Task: estimate the r2SCAN molecular dynamics result for the recoil ejection of CuI from the surface of initially bare Cu(111), then modified (added I: 6.1 per nm²) (kick along the outward normal to the group CuI as a whole with ligands that it shared with its neighbours, which has 9 Cu-Cu and 2 I-Cu bonds to the surface and whose Cu lies 2.22 Å below the highest atom, 0.66 nm² cell at 0 K, one trajectory after a recoil of 5.973 eV).
Answer: kinetic energy of the CuI along the normal (at 187.26 fs) 1.92 eV, kinetic energy of the CuI along the normal (at 229.11 fs) 1.62 eV, kinetic energy of the CuI along the normal (at 264.98 fs) 1.38 eV, kinetic energy of the CuI along the normal (at 312.81 fs) 1.02 eV, kinetic energy of the CuI along the normal (at 366.62 fs) 0.62 eV and kinetic energy of the CuI along the normal (at 438.37 fs) 0.30 eV